DFT results

Cd2Pb2PSb3 (C2)
functional: PET-OMat-S (machine-learned potential)
elastic Debye temperature: 151.5 K